Crystal; Space group; Functional; Formation energy [eV per atom]
As1 Cu1 S1 Si1; R3m, #160; LDA; -0.34
Bi2 In5 P1 Sb2; C2/m, #12; r2SCAN; -0.02
Ti1 Zn2; P-3m1, #164; PBEsol; -0.15
rock-salt scandium monoselenide; Fm-3m, #225; PBEsol; -1.68